Simulation summary

cyclo[CH(SiH2)CHCHCHCH] adsorbed on Si/Ti-terminated C54-TiSi2(131) (axes a < b < c) | rev-vdW-DF2 (remark: an adsorbate has partly split; some starts fell apart, so it may be short-lived) | intramolecular Si–C bond length of the adsorbed species: 2.34 Å | longest C-C bond length in the adsorbate: 1.52 Å
cyclo[CH(SiCl2)CHCHCHCH] adsorbed on Si-terminated TaSi2(10-12) | rev-vdW-DF2 | intramolecular Si–C bond length of the adsorbed species: 1.92 Å | longest C-C bond length in the adsorbate: 1.55 Å